DFT results

## CoSi, thin (001)-oriented layer, about 9 Å thick, with Pd for the outermost Co
PBE results
total DOS at the Fermi energy: 0.356 states/eV per atom

## rock-salt TiN (110) surface (space group No. 225), 8.9 Å film
LDA results
total DOS at the Fermi energy: 0.383 states/eV per atom